DFT results

TiMnIrGa in I-4m2 by DFT (r2SCAN) => manganese electric field gradient (V_zz) -0.76 ×10²¹ V/m²
CZGSe (Cu2ZnGeSe4) in I-4, tetragonal by DFT (r2SCAN) => hole-polaron mass m_pol 0.43 m_0
β-mercuric sulfide in F-43m, cubic, S-on-Hg antisite by hybrid DFT (HSE06) (remark: further charges may be stable) => (+2/+1) level relative to the valence band maximum 0.22 eV, (+2/+1) level's depth below the conduction band minimum 0.18 eV, (+1/0) level relative to the valence band maximum 0.39 eV, (+1/0) level's depth below the conduction band minimum 0.00 eV
Mo-Pt-Ag compound MoPt6Ag in P4/mmm, tetragonal by DFT (r2SCAN) => C11 342 GPa, C12 193 GPa, C13 208 GPa, C33 324 GPa, C44 108 GPa, C66 99.5 GPa
iron cobalt germanide Fe8Co2Ge in C2/m, monoclinic by r2SCAN with spin–orbit coupling => magnetocrystalline anisotropy coefficient 1.51 MJ/m³, E_MCA 0.12 meV per magnetic atom, magnetocrystalline anisotropy field μ₀H_A 1.7 T, magnetic hardness parameter √(K/(μ₀M_s²)) 0.61, theoretical maximum energy product 1003 kJ/m³
Mg2MnHfO6 in R3 by r2SCAN with spin–orbit coupling => orbital moment of Mn for c-axis magnetisation -0.019 μB, μ_orb of Mn (spins ∥ a) -0.018 μB
lead titanium oxide PbTi3O7 in P2_1/m, monoclinic, Cl substitutional on O, 2e (0.83, 0.25, 0.94), under optimal growth conditions for forming this defect by r2SCAN with HSE06 band edges (remark: further charges may be stable) => E_form at the VBM (q = +1) -0.59 eV
calcium niobium oxide CaNb3O8 in Cm, monoclinic by DFT (r2SCAN) => rms atomic displacement of calcium per Cartesian direction at 0 K 0.045 Å, rms atomic displacement of niobium per Cartesian direction at 0 K 0.034 Å, rms atomic displacement of oxygen per Cartesian direction at 0 K 0.061 Å
copper germanium sulfide (Cu2GeS3) in Imm2, orthorhombic by DFT (r2SCAN) => rms atomic displacement of copper per Cartesian direction at 0 K 0.052 Å, rms atomic displacement of germanium per Cartesian direction at 0 K 0.041 Å, rms atomic displacement of sulfur per Cartesian direction at 0 K 0.050 Å
hafnium iron boride HfFeB3 in Cmcm, orthorhombic by r2SCAN with spin–orbit coupling => magnetocrystalline anisotropy coefficient 0.073 MJ/m³, E_MCA 0.021 meV per magnetic atom
barium strontium oxide Ba4SrO5 in I4/m, tetragonal, vanadium substitutional on Sr by r2SCAN with HSE06 band edges (remark: further charges may be stable) => (+2/+1) level's depth below the conduction band minimum 0.05 eV
AuPb2 in contact with β-Ga2O3 (100) by r2SCAN with HSE06 band edges (remark: this method failed its lab check) => n-type barrier height 0.19 eV
barium gadolinium gold telluride BaGdAuTe3 in Cmcm, orthorhombic by r2SCAN+rVV10 => gold electric field gradient (V_zz) -4.84 ×10²¹ V/m², η_Q(Au) 0.95, Au NQCC (absolute value) 64.0 MHz, highest NQR transition frequency for Au 36.5 MHz
GaAsSeS3 in P1, triclinic by r2SCAN+rVV10 => rms atomic displacement of gallium per Cartesian direction at 0 K 0.046 Å, rms atomic displacement of arsenic per Cartesian direction at 0 K 0.041 Å, rms atomic displacement of selenium per Cartesian direction at 0 K 0.048 Å, rms atomic displacement of sulfur per Cartesian direction at 0 K 0.057 Å
silver gold fluoride AgAuF5 in C2/c, monoclinic by r2SCAN+rVV10 => gold electric field gradient (V_zz) -17.1 ×10²¹ V/m², η_Q(Au) 0.21, Au NQCC (absolute value) 226 MHz, highest NQR transition frequency for Au 114 MHz
Fd-3m LiGa(100) on Pnma PbBr2(100) by r2SCAN+rVV10 with HSE06 band edges (remark: this method failed a lab check: a barrier's change between two metals on one substrate) => n-type barrier height 0.37 eV
plutonium iridium boride PuIr3B2 in P6/mmm, hexagonal by DFT (r2SCAN) => B NQCC (absolute value) 0.202 MHz, highest NQR transition frequency for B 0.101 MHz
mercury gold fluoride HgAu2F8 in P4/mcc, tetragonal by DFT (r2SCAN) => Au NQCC (absolute value) 294 MHz, highest NQR transition frequency for Au 147 MHz
NbV2O6 in P1 by r2SCAN+U => rms atomic displacement of niobium per Cartesian direction at 298 K 0.058 Å, rms atomic displacement of vanadium per Cartesian direction at 298 K 0.060 Å, rms atomic displacement of oxygen per Cartesian direction at 298 K 0.079 Å
Ni-Pd-Pt compound NiPdPt2 in P4/mmm, tetragonal by DFT (r2SCAN) => Pd NQCC (absolute value) 1.41 MHz, highest NQR transition frequency for Pd 0.423 MHz, platinum electric field gradient (V_zz) 1.81 ×10²¹ V/m², η_Q(Pt) 0.00
cesium chromium chloride Cs2CrCl5 in P4/mmm, tetragonal by r2SCAN with spin–orbit coupling => magnetocrystalline anisotropy coefficient -0.0036 MJ/m³, E_MCA -0.0058 meV per magnetic atom
In0.875Al0.125P0.3125Sb0.6875/In0.375Al0.625Sb on In0.4375Al0.5625Sb(001) by HSE06 with spin–orbit coupling => conduction band step from In0.875Al0.125P0.3125Sb0.6875 to In0.375Al0.625Sb 0.740 eV, calculated bandgap of In0.875Al0.125P0.3125Sb0.6875 0.387 eV
La-Au-Ga-Al compound LaAuGaAl2 in Imm2, orthorhombic, gold-197 Mössbauer spectra by DFT (r2SCAN) => quadrupole splitting ΔE_Q of Au 0.23 mm/s, gold electric field gradient (V_zz) 1.90 ×10²¹ V/m², η_Q(Au) 1
ScCo2 in contact with SiGe (110) by DFT (r2SCAN) => interfacial energy 0.27 J m-2